{"compound": "RbGaBP2O8(OH)", "space_group": "P21/c", "method": "r²SCAN", "O 2p PDOS per atom integrated over occupied states": 5.0, "band center ε_2p − E_VBM of occupied O states [eV]": -2.94}